monoclinic Hf<sub>3</sub>O<sub>2</sub>S<sub>4</sub> [C2/m], carriers: electrons by HSE06 with spin-orbit coupling where it matters, over all directions -> average electron effective mass 0.68 m_e
rhombohedral MgZnAsI [R-3m] by r²SCAN -> volume 25.2 Å3/atom
tetragonal BeGe<sub>2</sub>Si<sub>3</sub>As<sub>2</sub> [P-4m2] by HSEsol -> calculated band gap E<sub>g</sub> 1.13 eV
hexagonal ScCu<sub>3</sub>Ga<sub>2</sub> [P6<sub>3</sub>/mmc] by r²SCAN -> net spin moment 0.00 μ_B/atom
orthorhombic K<sub>2</sub>Hg<sub>2</sub>CdS<sub>4</sub>(100) surface [Pbcn] by r2SCAN+rVV10 -> surface energy σ 0.36 J m-2
hexagonal BaCu<sub>3</sub>Au<sub>2</sub> [P6/mmm] by r²SCAN -> density 10.47 g/cm^3, E<sub>hull</sub> (compound itself excluded from the hull) 174 meV per atom, energy of cohesion 3.65 eV per atom, density of states at the Fermi energy 0.43 per eV per atom
tetragonal magnesium indium telluride [P-42m], temperature: 300 by Boltzmann equation in PET-MAD, on a structure that the potential relaxed and DFT didn't -> direction-averaged lattice thermal conductivity at 300 K from the phonon BTE with a machine-learning interatomic potential 4.45 W m-1 K-1, highest principal lattice thermal conductivity at 300 K from the Peierls–Boltzmann equation with a machine-learned force field 5.00 W m-1 K-1, lattice thermal conductivity along the least conductive direction at 300 K (BTE, machine-learned potential) 3.36 W m-1 K-1, lattice thermal conductivity anisotropy ratio κ<sub>max</sub>/κ<sub>min</sub> at 300 K (BTE, machine-learned potential) 1.49, isotropic average of κ<sub>l</sub> at 300 K in the absence of isotopic disorder (MLFF-based Boltzmann transport calculation) 4.53 W m-1 K-1, phonon ⟨Γ/ω⟩ at 300 K (MLIP, BTE) 0.99 %
tetragonal HfI [P4/nmm] by r2SCAN+D4 -> ΔH<sub>f</sub> -0.28 eV per atom
trigonal WO<sub>2</sub>F [P3<sub>1</sub>21] by r²SCAN -> minimum plasma energy over polarizations 3.79 eV, intermediate principal plasma energy normalized to the largest 1, flat-surface absorptance averaged over the solar spectrum 34 %, visible light transmission (VLT) at 200 nm film thickness 1 %, −ε′/ε″ (555 nm) 1.59, optical reflectivity at a wavelength of 555 nm 59 %
tetragonal HgIn<sub>4</sub>Br<sub>5</sub> [P4/m] by r2SCAN+rVV10 -> density 6.05 g/cm^3, E<sub>hull</sub> (compound itself excluded from the hull) 147 meV per atom, energy of cohesion 2.45 eV per atom, density of states at the Fermi energy 0.39 per eV per atom
monoclinic BaCa<sub>2</sub>Cd<sub>4</sub>Zn<sub>2</sub>P<sub>6</sub> [C2/m] by r²SCAN -> volume 22.5 Å3/atom
BaNbVO6 [Pmc21] by r2SCAN+rVV10 -> net spin moment 0.00 μ_B/atom
hexagonal Mg<sub>6</sub>B<sub>2</sub>N [P-6m2], spin-orbit: if heavy by linear response in r2SCAN -> electron-phonon mass enhancement parameter λ 0.23
rhombohedral YAlF<sub>6</sub> [R-3] by DD-r2SCANH with spin-orbit coupling -> calculated band gap E<sub>g</sub> 13.90 eV
orthorhombic TcNi [Pmma] by r²SCAN -> volume 12.2 Å3/atom
cubic CsPb<sub>2</sub>F<sub>6</sub> [Fm-3m] by r2SCAN+rVV10 -> volume 22.0 Å3/atom
orthorhombic Sc<sub>3</sub>ON<sub>2</sub> [Immm] by r²SCAN -> polarization contrast in reflectance at 633 nm 22 points, mean imaginary relative permittivity ε″ due to interband transitions in the 800–2500 nm range 1.4, ⟨σ<sub>abs</sub>⟩/V over the 700–1350 nm band for a small sphere in H₂O 33.1 μm² per μm³, ⟨σ<sub>abs</sub>⟩/V over the 400–700 nm band for a small sphere in H₂O 16.5 μm² per μm³
orthorhombic La<sub>3</sub>CuAs<sub>2</sub>Te<sub>2</sub>(110) surface [Fdd2] by r²SCAN -> surface energy σ 0.75 J m-2
rhombohedral BeAlSiO<sub>3</sub>N [R-3], temperature: 300, grain: 20 by Boltzmann equation in PET-MAD, on a structure that the potential relaxed and DFT didn't -> direction-averaged lattice thermal conductivity at 300 K from the phonon BTE with a machine-learning interatomic potential 28.87 W m-1 K-1, highest principal lattice thermal conductivity at 300 K from the Peierls–Boltzmann equation with a machine-learned force field 38.06 W m-1 K-1, lattice thermal conductivity along the least conductive direction at 300 K (BTE, machine-learned potential) 24.27 W m-1 K-1, lattice thermal conductivity anisotropy ratio κ<sub>max</sub>/κ<sub>min</sub> at 300 K (BTE, machine-learned potential) 1.57, isotropic average of κ<sub>l</sub> at 300 K in the absence of isotopic disorder (MLFF-based Boltzmann transport calculation) 28.97 W m-1 K-1, phonon ⟨Γ/ω⟩ at 300 K (MLIP, BTE) 0.50 %
HfTi2TaN4 [P-3m1] by r²SCAN -> volume 10.3 Å3/atom
RhSCl [P63mc] by vdW-DF-cx -> ΔH<sub>f</sub> -0.66 eV per atom
monoclinic BaNd<sub>2</sub>MnSeS<sub>4</sub> [C2/m] by r²SCAN -> volume 24.6 Å3/atom
trigonal Ni<sub>4</sub>Be<sub>5</sub>Si<sub>2</sub>(10-10) surface [P-3m1], spin-unpolarized by GGA-PBEsol -> WF 4.60 eV
cubic manganese(II) orthogermanate [Fd-3m] by HSE -> highest Γ-point phonon frequency without LO–TO splitting (HSE06) 751 cm^-1, HSE06 I<sub>IR</sub> of the most intense line 2276 km/mol per formula unit, volume-normalised total infrared band strength at the HSE06 level 61.16 km/mol per Å³, relative contribution of the most intense peak to the total infrared intensity at the HSE06 level 48 %